Task: estimate the r²SCAN+rVV10 result for scandium(III) sulfide (Sc2S3) (No. 164) (absolute temperature 300 K).
Answer: lattice thermal conductivity 7.1 W/(m K), isotopically pure lattice thermal conductivity 7.1 W/(m K), lattice thermal conductivity in 100 nm grains 4.7 W/(m K), lattice thermal diffusivity 4.1 mm²/s, isochoric heat capacity 1.72 MJ/(m³ K) and heat capacity weighted anharmonic linewidth percent of frequency 1.5

Q: What does r2SCAN give for zinc oxide (ZnO) (No. 186) (remark: signs depend on the cell's orientation)?
A: The second-harmonic coefficient (d33) is -24.0 pm/V and the second-harmonic coefficient (d31) is 10.5 pm/V.